According to HSE06 on r2SCAN+rVV10 geometries, wurtzite AlN containing 50 at.% indium relative to total cations (stress-free, one quasi-random Al24In24N48 cell, lowest unconstrained path found for polarization reversal in 48 formula units) has a calculated band gap Eg (at the transition state) of 1.93 eV.
According to DFT-PBEsol, polar Pca2₁ Hf₀.₅Zr₀.₅O₂ with cation-site fractions of 12.5% Y and 6.25% W (stress-free, one quasi-random Hf13Zr13Y4W2O64 cell) (remark: not checked against measurements) has a calculated band gap Eg (counting any defect levels) of 2.41 eV.
According to r2SCAN+rVV10, polar orthorhombic (Pca21) ZrO2 with uncompensated vacancies on 3.12% of the O sites ((111) film at +2% biaxial strain, Zr32O62 cell) (remark: not checked against measurements) has a calculated band gap Eg (counting any defect levels) of 1.52 eV.
According to hybrid DFT (HSE06), polar orthorhombic (Pca21) ZrO₂ with Er on 12.5% of the cation sites and compensating vacancies on 3.12% of the O sites (stress-free, one quasi-random Zr28Er4O62 cell) (remark: not checked against measurements; a more distorted form of the stress-free polar phase is lower; 4f levels left out) has a calculated band gap Eg (counting any defect levels) of 5.04 eV.
At the DD-PBE0 on r2SCAN+rVV10 geometries level, a rutile TiO₂ supercell (8 formula units) containing 1 interstitial H plus 1 Al substituting for Ti (lowest arrangement found, (101) film clamped to the lattice of SnO2, space group P1) (remark: not checked against measurements; for one orientation of the dopants) shows a calculated band gap Eg of 3.77 eV.
At the DD-PBE0 on r2SCAN+rVV10 geometries level, perovskite SrTiO3 with 1 La for Sr and 1 Al for Ti in 4 formula units (lowest arrangement found, (111) film at +2% biaxial strain, space group P1) (remark: not checked against measurements; for one orientation of the dopants) shows a calculated band gap Eg of 3.59 eV.
At the r2SCAN+rVV10 level, the 180° domain wall on the (112̄0) plane in wurtzite BN (the armchair inversion boundary, at +4% biaxial strain across the polar axis) (remark: not checked against measurements; small changes of the gap are unreliable) shows a calculated band gap Eg (of a single domain, on the supercell's k-mesh) of 5.88 eV, a calculated band gap Eg (with the walls, on the supercell's k-mesh) of 5.84 eV, a ΔE_VBM relative to a single domain of -0.02 eV and a CBM relative to the single-domain CBM of -0.07 eV.
At the DD-PBE0 on r2SCAN+rVV10 geometries level, rutile-type TiO₂ with 2 substitutional Y on the Ti sublattice and 1 vacancy on the O sublattice per 8-formula-unit cell (lowest arrangement found, (110) film clamped to the lattice of IrO2, space group Cm) (remark: not checked against measurements; the rutile cell is partly reconstructed; for one orientation of the dopants) shows a calculated band gap Eg of 4.37 eV.